Calculated properties

PBEsol on HSE06 geometries gives Zn on Si's site in diamond cubic Si (Fd-3m) (charge -1, spin 1/2, about Cs symmetry, nucleus: Si with 4 Si at 2.36 Å, 7.73 Å from the atom with the most spin, mean of 2 alike) (remark: the isotropic part lacks core polarization) a Fermi-contact hyperfine coupling a for silicon-29 of -4.55 MHz and an axial component b of the ²⁹Si hyperfine tensor (A∥ = a + 2b) of -1.67 MHz.